Computed values

With MACE-MPA-0 (machine-learned potential), we obtain for cadmium(II) sulfide [R-3m, No. 166] (constrained to the MnS lattice) a shear modulus (Hill average) of 47.73 GPa, a Young's modulus (Hill average) of 131.9 GPa, an elastic constant C11 of 332.3 GPa, an elastic constant C12 of 113.1 GPa, an elastic constant C44 of 25.25 GPa and a Poisson's ratio (Hill average) of 0.382. Experiment gives unstrained CdS (P63mc) a Young's modulus of 42 GPa and a Poisson's ratio of 0.38. Experiment gives unstrained CdS (hexagonal, P63mc) a shear modulus of 15 GPa (polycrystal, 293 K).